{"compound": "GaInP2/GaAs heterostructure with a cation-first interface and −1% strain in GaAs", "method": "VASP (PBE)", "remark": "positive if it keeps its carrier in the second material", "valence band offset [eV]": 0.363, "offset between the conduction band minima [eV]": 0.197}